When Zn₃AsI₃ in No. 25 is calculated with r2SCAN+rVV10, the electron effective mass in the lightest direction is 0.18 m_e, the largest principal value of the conduction-band effective mass tensor is 0.24 m_e, the conduction-band density of states effective mass is 0.19 m_e, the interband spacing to the next-higher band at the electron band edge is 1.09 eV, the smallest splitting between the lowest and next conduction bands near the conduction band minimum is 1.02 eV and the energy separation between the CBM and the opposite-spin conduction band edge is 0.00 eV. When SrPbSe2 in R-3m is calculated with r2SCAN+rVV10, the electron effective mass in the lightest direction is 0.20 m_e, the largest principal value of the conduction-band effective mass tensor is 0.76 m_e, the conduction-band density of states effective mass is 0.29 m_e, the interband spacing to the next-higher band at the electron band edge is 1.30 eV, the smallest splitting between the lowest and next conduction bands near the conduction band minimum is 1.22 eV and the energy separation between the CBM and the opposite-spin conduction band edge is 0.00 eV. We ran r2SCAN+rVV10 on LuCuZn2Te4 in R3m and found that its electron effective mass in the lightest direction is 0.35 m_e, its largest principal value of the conduction-band effective mass tensor is 1.90 m_e, its interband spacing to the next-higher band at the electron band edge is 1.25 eV, its smallest splitting between the lowest and next conduction bands near the conduction band minimum is 1.19 eV, its energy separation between the CBM and the opposite-spin conduction band edge is 0.00 eV and its hole effective mass in the lightest direction is 0.16 m_e. We ran r2SCAN+rVV10 on Mg₄Se₃S in No. 160 and found that its electron effective mass in the lightest direction is 0.36 m_e, its largest principal value of the conduction-band effective mass tensor is 1.79 m_e, its interband spacing to the next-higher band at the electron band edge is 0.73 eV, its smallest splitting between the lowest and next conduction bands near the conduction band minimum is 0.69 eV, its energy separation between the CBM and the opposite-spin conduction band edge is 0.00 eV and its hole effective mass in the lightest direction is 0.95 m_e. We ran r2SCAN meta-GGA on CaPbS₂ in No. 141 and found that its electron effective mass in the lightest direction is 0.21 m_e, its largest principal value of the conduction-band effective mass tensor is 1.16 m_e, its conduction-band density of states effective mass is 0.91 m_e, its interband spacing to the next-higher band at the electron band edge is 0.00 eV, its smallest splitting between the lowest and next conduction bands near the conduction band minimum is 0.00 eV and its energy separation between the CBM and the opposite-spin conduction band edge is 0.00 eV. We ran r2SCAN+rVV10 on MgGa₂SiAs₄ in No. 82 and found that its electron effective mass in the lightest direction is 0.13 m_e, its largest principal value of the conduction-band effective mass tensor is 0.17 m_e, its interband spacing to the next-higher band at the electron band edge is 0.49 eV, its smallest splitting between the lowest and next conduction bands near the conduction band minimum is 0.42 eV, its energy separation between the CBM and the opposite-spin conduction band edge is 0.00 eV and its hole effective mass in the lightest direction is 0.42 m_e. We ran r2SCAN meta-GGA on ScSnS₃ in No. 151 and found that its electron effective mass in the lightest direction is 0.50 m_e, its largest principal value of the conduction-band effective mass tensor is 0.82 m_e, its interband spacing to the next-higher band at the electron band edge is 0.25 eV, its smallest splitting between the lowest and next conduction bands near the conduction band minimum is 0.06 eV, its energy separation between the CBM and the opposite-spin conduction band edge is 0.00 eV and its hole effective mass in the lightest direction is 0.31 m_e. When SiC in No. 62 is calculated with a calculation of effective masses (r2SCAN on HSE06's structure, without spin-orbit coupling), the electron effective mass in the lightest direction is 0.30 m_e, the largest principal value of the conduction-band effective mass tensor is 0.56 m_e, the conduction-band density of states effective mass is 0.41 m_e, the interband spacing to the next-higher band at the electron band edge is 0.21 eV, the smallest splitting between the lowest and next conduction bands near the conduction band minimum is 0.20 eV and the energy separation between the CBM and the opposite-spin conduction band edge is 0.00 eV. When SiC (α, wurtzite, P63mc) is measured, the electron mass is 0.6 m_e. We ran a calculation of effective masses (r2SCAN on PBE0's structure, without spin-orbit coupling) on GeSb₂O₅ in No. 36 and found that its electron effective mass in the lightest direction is 0.72 m_e, its largest principal value of the conduction-band effective mass tensor is 1.04 m_e, its conduction-band density of states effective mass is 0.80 m_e, its interband spacing to the next-higher band at the electron band edge is 1.27 eV, its smallest splitting between the lowest and next conduction bands near the conduction band minimum is 1.06 eV and its energy separation between the CBM and the opposite-spin conduction band edge is 0.00 eV.